With r2SCAN meta-GGA, we obtain for Ca5Ge2Bi (I4/mcm) a Bi NQCC (absolute value) of 84.9 MHz and a highest nuclear quadrupole resonance frequency of bismuth of 14.1 MHz.